Calculations on TiO2 in the α-PbO2 structure with 4 Ti replaced by Ce in a cell of 8 formula units (stress-free P1 structure, one SQS configuration) with HSE06 on r2SCAN+rVV10 geometries (remark: not checked against measurements; the α-PbO2-type cell is probably only metastable; the α-PbO2-type cell is partly reconstructed; the α-PbO2-type cell's phonons weren't tested) yield a theoretical electronic band gap of 3.36 eV. With HSE06 on r2SCAN+rVV10 geometries, we obtain for rs-Ga0.75Sc0.25N with 2.08 cation% Gd (zero stress, one Ga35Sc12GdN48 special quasirandom structure (SQS)) (remark: this method missed its lab check; 4f levels left out) a theoretical electronic band gap (counting any defect levels) of 2.60 eV. With DD-PBE0 on r2SCAN+rVV10 geometries, we obtain for (Ga, H) co-doped rutile TiO2 (2 Ti-site Ga and 2 interstitial H in 8 f.u.) (lowest-energy config. found, stress σ = 0, s.g. P1) (remark: not checked against measurements) a theoretical electronic band gap of 3.97 eV. Calculations on bulk tetragonal (P4mm) PbZr0.5Ti0.5O3 (ordered alloy, stress-free) with LDA on r2SCAN+rVV10 geometries (remark: not checked against measurements) yield a theoretical electronic band gap of 2.34 eV. Calculations on monoclinic (P21/c) HfO2 with uncompensated vacancies on 3.12% of the O sites (stress-free, Hf32O62 cell) with DFT (LDA) (remark: not checked against measurements) yield a theoretical electronic band gap (counting any defect levels) of 0.88 eV. Calculations on P21/c Hf0.5Zr0.5O2 co-doped with 6.25% La and 3.12% Si on the cation sublattice, charge-compensated by vacancies on 1.56% of O sites (zero stress, one Zr15Hf14La2SiO63 special quasirandom structure (SQS)) with HSE06 on r2SCAN+rVV10 geometries (remark: not checked against measurements) yield a theoretical electronic band gap (counting any defect levels) of 5.52 eV. With DFT (LDA), we obtain for wurtzite AlN with 25% Mg and 8.33% W on the cation sublattice (zero stress, one Al32Mg12W4N48 special quasirandom structure (SQS)) (remark: the same calculation in HSE06 missed its lab check) a theoretical electronic band gap (counting any defect levels) of 0.43 eV. Calculations on polar orthorhombic (Pca21) ZrO2 with Ba on 3.12% of the cation sites and compensating vacancies on 1.56% of the O sites (clamped to the polar phase's (001) plane at +3% biaxial strain, in its own lowest orientation, one quasi-random Zr31BaO63 cell) with HSE06 on r2SCAN+rVV10 geometries (remark: not checked against measurements) yield a theoretical electronic band gap (counting any defect levels) of 5.30 eV. Calculations on wurtzite GaN with Zn on 33.3% of the cation sites and Nb on 16.7% of the cation sites (stress-free, one quasi-random Ga24Zn16Nb8N48 cell) with HSE06 on r2SCAN+rVV10 geometries (remark: this method missed its lab check) yield a theoretical electronic band gap (counting any defect levels) of 1.79 eV. With HSE06 on r2SCAN+rVV10 geometries, we obtain for Pca2₁ ZrO2 with Al on 6.25% and Ta on 6.25% of the cation sites ((001) film, 0% epitaxial strain, one Zr28Al2Ta2O64 SQS supercell) (remark: not checked against measurements) a theoretical electronic band gap (counting any defect levels) of 5.28 eV. Calculations on wurtzite Zn0.67Mg0.33O with Be on 16.7% of the cation sites (stress-free, one quasi-random Zn24Mg16Be8O48 cell) with DFT-PBEsol (remark: the same calculation in HSE06 missed its lab check) yield a theoretical electronic band gap (counting any defect levels) of 1.99 eV. Calculations on Co-substituted polar orthorhombic Hf0.5Zr0.5O2 with Co on 3.12% of cation sites and 1.56% of the O sites vacant to compensate it (zero stress, one Zr16Hf15CoO63 special quasirandom structure (SQS)) with HSE06 on r2SCAN+rVV10 geometries (remark: not checked against measurements) yield a theoretical electronic band gap (counting any defect levels) of 4.33 eV. With DFT (LDA), we obtain for vacancy-compensated Gd-doped ZrO2 in the antipolar Pbca structure, 6.25% Gd on cation sites, 1.56% V_O on O sites (epitaxial constraint: polar phase (111), biaxial strain +1%, orientation of lowest energy for this phase, 1 SQS, Zr30Gd2O63) (remark: not checked against measurements; 4f levels left out) a theoretical electronic band gap (counting any defect levels) of 3.47 eV. With HSE06 on r2SCAN+rVV10 geometries, we obtain for wurtzite AlN with Mg on 4.17% of the cation sites and Sn on 4.17% of the cation sites (stress-free, one quasi-random Al44Mg2Sn2N48 cell) (remark: this method missed its lab check) a theoretical electronic band gap (counting any defect levels) of 4.71 eV. With HSE06 on r2SCAN+rVV10 geometries, we obtain for Ti-alloyed polar Pca2₁ Hf0.5Zr0.5O2 with Ti on 25% of cation sites (zero stress, single Hf12Zr12Ti8O64 SQS, homogeneous polarization switching via Pbcm, O ions crossing the cation planes) a theoretical electronic band gap (at the transition state) of 4.30 eV. With HSE06 on r2SCAN+rVV10 geometries, we obtain for zb-Al0.75Sc0.25N:Ga with Ga on 8.33% of cation sites (zero stress, one Al32Sc12Ga4N48 special quasirandom structure (SQS)) (remark: this method missed its lab check) a theoretical electronic band gap (counting any defect levels) of 4.19 eV.